Q: What does r²SCAN give for intermetallic TaNiGa in Pnma?
A: The atomic volume is 14.0 Å^3/atom.

Task: estimate the G0W0 from r2SCAN (with r2SCAN's spin-orbit coupling added) result for thallium rhenium technetium sulfide (Tl$_2$ReTcS$_4$) in P1.
Answer: theoretical G0W0+SOC direct band gap 1.70 eV and theoretical G0W0+SOC direct–fundamental gap difference 0.14 eV